Calculated properties

ZnV4S8 (F-43m) by r²SCANh → r2SCANh band gap 1.39 eV, ΔE_g (smallest vertical gap minus band gap, r²SCANh) 0.00 eV